DFT results

We ran vdW-DF2 on a substitutional Cu impurity at the Cr site in tetragonal CrMoNb6 [I4/mmm] (substituted fraction x = 1/4) (remark: doubtful: it includes the strain energy of another functional's geometry) and found that its ΔE_sub is 0.1 eV.

When a substitutional Sb impurity at the As site (site 2 of 2) in rhombohedral As4GeS3Y8 [R-3m] (substituted fraction x = 1/8) is calculated with OFR2 (remark: doubtful: it includes the strain energy of another functional's geometry), the ΔE_sub is 1.3 eV.

We ran DFT-HSE06 on a substitutional Te impurity at the Sb site (next to 4 Ga) in trigonal AlAs4Ga5Sb2 [P3m1] (substituted fraction x = 1/8) (remark: doubtful: it includes the strain energy of another functional's geometry) and found that its ΔE_sub is 0.4 eV.

We ran DFT-r2SCAN on a substitutional Mo impurity at the Ge site in rutile germanium oxide [P4_2/mnm] (substituted fraction x = 1/16) and found that its ΔE_sub is 0.1 eV.

When a substitutional Cd impurity at the Ge site in hexagonal Ge3Y5 [P6_3/mcm] (substituted fraction x = 1/12) is calculated with DFT-HSE06, the ΔE_sub is 2.2 eV.

When a substitutional Ca impurity at the Hf site in OII-hafnium dioxide (substituted fraction x = 1/16) is calculated with DFT-r2SCAN (remark: doubtful), the ΔE_sub is 6.7 eV.

We ran SevenNet-0 (machine-learned potential) on a substitutional Mn impurity at the Ir site in rhombohedral IrSrZn2 [R3m] (substituted fraction x = 1/8) and found that its ΔE_sub is 1.2 eV.

When Ti substituting for La in La2Sn2O7 [Fd-3m] (1 in 8) is calculated with DFT-r2SCAN (remark: doubtful), the ΔE_sub is 2.7 eV.

We ran WC on Zr substituting for Y (8-fold site) in Y5Si3 [P63/mcm] (1 in 20) (remark: doubtful: it includes the strain energy of another functional's geometry) and found that its ΔE_sub is 0.2 eV.

We ran DFT-HSE06 on a substitutional Te impurity at the I site in tetragonal AgCu2I4 [I-4] (substituted fraction x = 1/20) and found that its ΔE_sub is 1.2 eV.

When a substitutional Sr impurity at the K site (site 1 of 2) in rhombohedral Br6K3La [R-3] (substituted fraction x = 1/12) is calculated with r²SCAN+rVV10, the ΔE_sub is 0.7 eV.

We ran r²SCAN+SOC on a substitutional Pd impurity at the Au site in orthorhombic AuRh2Y5 [Fmmm] (substituted fraction x = 1/4) (remark: doubtful: it includes the strain energy of another functional's geometry) and found that its ΔE_sub is 0.4 eV.

We ran MS-PBEl on a substitutional P impurity at the S site (next to 3 Mo) in trigonal MoSSe3Ta [P3m1] (substituted fraction x = 1/6) (remark: doubtful: it includes the strain energy of another functional's geometry) and found that its ΔE_sub is 1.5 eV.

We ran AM05 on a substitutional Ca impurity at the K site in cubic HfK2O6Ta [Fm-3m] (substituted fraction x = 1/8) (remark: doubtful: it includes the strain energy of another functional's geometry) and found that its ΔE_sub is -4.1 eV.

We ran vdW-DF2 on Al substituting for Ge (site 3 of 3) in SnGe3SeTe3 [Cm] (1 in 18) (remark: doubtful: it includes the strain energy of another functional's geometry) and found that its ΔE_sub is 0.1 eV.

When a substitutional Cd impurity at the Al site in monoclinic Al2Y3Zn9 [C2/m] (substituted fraction x = 1/4) is calculated with r²SCAN+SOC (remark: doubtful: it includes the strain energy of another functional's geometry), the ΔE_sub is 0.4 eV.